First-principles data

Within HSE06 + SOC, conduction electrons in Mg4B6O13 [No. 217] is found to have a Seebeck coefficient at 600 K (doping 1e+18 per cm³) of -522 μV/K, a Seebeck coefficient at 600 K (doping 1e+19 per cm³) of -326 μV/K, a Seebeck coefficient at 600 K (doping 1e+20 per cm³) of -146 μV/K and a Seebeck coefficient at 600 K (doping 1e+21 per cm³) of -39 μV/K.
The V 2p3/2 core level of CaMn3V4O12 [No. 12] was studied in r2SCAN+U (remark: The crystal has few states at the Fermi level, so the lifted electron may raise that level in the supercell, and the energy with it. In r2SCAN such crystals' lines lay up to 0.8 eV above those with the electron taken out), where its binding energy from the Fermi level equals 514.72 eV.
Within r2SCAN+rVV10, ordered CaSe0.75S0.25 [No. 13] (at 300 K) is found to have a lattice thermal conductivity within one 100 nm grain (a) of 5.2 W/(m K), a lattice thermal conductivity within one 100 nm grain (b) of 4.9 W/(m K) and a lattice thermal conductivity within one 100 nm grain (c) of 5.4 W/(m K).
GdNbO4 [No. 13] was studied in r2SCAN and HSE06, where its static permittivity equals 16.8.
SrSnO3 [No. 74] was studied in r²SCAN, where its strongest infrared line equals 635 cm-1, its strongest infrared line's intensity equals 508 km/mol, its total infrared intensity equals 3682 km/mol and its highest polar longitudinal frequency equals 748 cm-1.
Within HSE06 + SOC, chalcopyrite ZnGeP2 is found to have a undoped carriers of each sign (900 K) of 7.6e+14 per cm³.
Within r²SCAN, GaPO4 [No. 20] is found to have an elastic constant (C44) of 42.6 GPa, an elastic constant (C55) of 44.9 GPa and an elastic constant (C66) of 22.9 GPa.
Within r²SCAN, CdAl4P4Se [R3m] is found to have an energy above hull of 32 meV/atom, a cohesive energy of 3.87 eV/atom and a density of 3.22 g/cm³.
ZrSiTe [No. 129] was studied in r²SCAN, where its phonon energy below which half of the resistivity at 77 K lies equals 15 meV.
Within r²SCAN, Dy(SeO3)Cl [Pnma] (at 300 K) is found to have a lattice thermal conductivity of 2.2 W/(m K), an isotopically pure lattice thermal conductivity of 2.2 W/(m K), a lattice thermal conductivity in 100 nm grains of 1.7 W/(m K), a lattice thermal diffusivity of 1.2 mm²/s, an isochoric heat capacity of 1.81 MJ/(m³ K) and a heat capacity weighted anharmonic linewidth percent of frequency of 2.9.
Na3WO4Cl [No. 129] was studied in r²SCAN, where its vibrational free energy (50 K) equals 54 meV/atom, its vibrational free energy (100 K) equals 51 meV/atom, its vibrational free energy (200 K) equals 37 meV/atom, its vibrational free energy (298 K) equals 13 meV/atom, its vibrational free energy (600 K) equals -97 meV/atom and its vibrational free energy (1000 K) equals -300 meV/atom.
Within r²SCAN, Ti2Ni2GaSb [No. 122] is found to have a highest polar longitudinal frequency of 314 cm-1.